Within r2SCAN molecular dynamics, the recoil ejection of H from the surface of rearranged form of α-cristobalite SiO2(101) with NH2 (kick along the outward normal to the H atom, which has 1 H-N bond to the surface and is outermost, 1.63 nm² cell at 0 K, one trajectory after a recoil of 5.469 eV) is found to have a maximum restoring force F_max on H of 5.66 eV/Å, a hydrogen height increase Δh at peak force of 0.44 Å, a polar emission angle as the H comes clear of the surface of 33 degrees, an in-plane kinetic energy of H on leaving the surface of 0.07 eV, a lattice kinetic energy as the departing H atom clears the slab of 0.17 eV and a largest displacement of any substrate atom when the hydrogen atom breaks free of the surface of 0.67 Å.
The recoil ejection of H from the surface of Si(100)-(2×1), with one OH and one H on each dimer, and every OH on the same side of the row (kick along the outward normal to the H atom, which has 1 H-O bond to the surface and is outermost, 1.18 nm² cell at 0 K, one trajectory after a recoil of 5.482 eV) was studied in r2SCAN molecular dynamics, where its maximum restoring force F_max on H equals 5.36 eV/Å, its hydrogen height increase Δh at peak force equals 0.62 Å, its polar emission angle as the H comes clear of the surface equals 60 degrees, its in-plane kinetic energy of H on leaving the surface equals 0.53 eV, its lattice kinetic energy as the departing H atom clears the slab equals 0.28 eV and its largest displacement of any substrate atom when the hydrogen atom breaks free of the surface equals 0.24 Å.